[DD-PBE0] substitutional nitrogen impurity (N_O) in low-density (4.75 g cm⁻³) amorphous InGaZnO₄, O site originally coordinated by three Zn at 1.95, 2.00 and 2.05 Å and one In at 2.06 Å (remark: a learned potential made the glass; not checked against measurements, and a related check on crystals missed; one site in one model): (+/−) charge transition level below the CBM = 1.44 eV, (+/−) charge transition level above the VBM = 2.70 eV
[transition-state theory on optB88-vdW//r²SCAN+rVV10] amorphous HfO2 with 6.7 OH per nm², reaction O-[C6H11]* + Hf(NMe2)4 → O-Hf(NMe2)3* + [C6H11]NMe2 (Hf(NMe2)4 = tetrakis(dimethylamido)hafnium) at a full inhibitor layer of 3-hexyne (bound by hexyne + H* → C6H11*; 2.5 per nm²), less one molecule per cell,, 1.19 nm² cell, gas at 10 Pa (remark: not checked against measurements; an unconfirmed saddle; one patch of a glass that a learned potential made; the separated products may be too high; with estimated vibrations): log10 of net reaction events per site per second at 150 °C, disregarding competing reactions = -7.3, log10 of net reaction events per site per second at 250 °C, disregarding competing reactions = -7.2, log10 of net reaction events per site per second at 350 °C, disregarding competing reactions = -7.2
[HSE06 on r²SCAN+rVV10 geometries] free-standing ZrO₂ slab (parent phase: tetragonal P42/nmc, orientation: (110), cation layers: 6), indexed with a = 3.6 Å, b = 3.6 Å, c = 5.2 Å, 1 × (O → 2 Cl) per 26 Å² surface cell on each side (remark: not checked against measurements; it may have no barrier to the lower form; only metastable; the k-mesh can miss a band edge): E_vac − E_CBM(bulk) at the surface with the higher vacuum level = 4.06 eV, χ (bulk CBM, lower-E_vac side) = 4.04 eV
[harmonic transition-state theory on RPBE//rev-vdW-DF2] surface reaction CH₃C(O)CHCCHC(ads) + O(ads) → CH₂C(O)CHCCHC(ads) + OH(ads) on Ru(0001) (remark: the barrier may be too low, as DFT didn't follow the whole path): log10 of the forward rate constant in s⁻¹ at 200 °C, per site at unit coverages = -2.3, log10 of the forward rate constant in s⁻¹ at 300 °C, per site at unit coverages = 0.3, log10 of the forward rate constant in s⁻¹ at 400 °C, per site at unit coverages = 2.1, 300 °C reverse rate constant per site at unit coverages, log10(k/s⁻¹) = 5.4
[r²SCAN+rVV10] Al_1 on clean GaN(101̄0): shortest distance to an N atom at the transition state of the lowest-barrier hop = 1.90 angstrom, Δz from the clean surface's topmost atom, at the saddle point of the hop with the lowest activation energy = 1.58 angstrom, Bader charge at the saddle point of the lowest-barrier hop = 1.06 e, abs(μ_spin) on the adatom (Hirshfeld, easiest-hop saddle) = 0.40 Bohr magnetons
[DFT (PBEsol)] 4-atom W cluster on clean Si(100), p(2×2) asymmetric-dimer reconstruction, most stable structure located, not reacted with the substrate (remark: the same calculation in r2SCAN+rVV10 missed its lab check; an atom lies within the surface; a much lower form may have been missed; rests on an intact structure that is metastable against reacting with the surface; the flat form isn't level): E_form per atom (vs. bulk metal) = 1.77 eV, Eb = (E_slab + n E_atom − E_cluster/slab)/n = 7.37 eV, fragmentation energy into adsorbed clusters of 2 and 2 atoms = 2.32 eV
[CCSD(T)//ωB97X-D3(BJ)] the gas-phase dissociative ionization e⁻ + Mo(NtBu) → Mo⁺ + NtBu + 2 e⁻ (remark: not checked against measurements; a large triples correction; a ground state's spin is unsure; spin-contaminated): Eth (thermochemical, 0 K) = 10.84 eV
[ωB97M(2)//PBE0-D3(BJ)] gas-phase reaction Si(vinyl)F3 → SiHF3 + C2H2 (remark: not checked against measurements): enthalpy of activation at 298 K (one step) = 383.3 kJ mol⁻¹